DFT results

* oxygen vacancy with 2 incorporated fluorine atoms near the interface of amorphous HfO₂ on amorphous In₂O₃, z = 0.6 Å into amorphous In₂O₃, with z = 0 at interface 1: TASK (remark: one site in one model; a metastable level in HSE06; the glass itself may hold the carrier; involves a charge at which the stack's own anions bond to each other; the same calculation in HSE06 missed its lab check) trap energy ET − EV for the +2/+1 transition, with respect to the a-In₂O₃ valence band 0.04 eV